Calculated properties

CaF12Sb2 [C2, No. 5]; HISS; calculated maximum bandgap in the neighbourhood of the Fermi energy 7.803 eV; calculated HOMO-LUMO energy gap ΔE_HL 7.803 eV